Calculated properties

Task: estimate the HSE06 on r²SCAN+rVV10 geometries result for a free-standing (001) film of 6 cation layers cut from polar orthorhombic (Pca21) Hf0.5Zr0.5O2 (polar axis c, Hf and Zr in alternate planes, with 1 H2O taken up on each face per 26 Å² cell, faces named by its polarization as cut) (remark: not checked against measurements; the film left that phase as it relaxed, and what it became depends on the search; sensitive to the arrangement of H).
Answer: vacuum level on the side the polarization points toward minus that on the opposite side -0.42 eV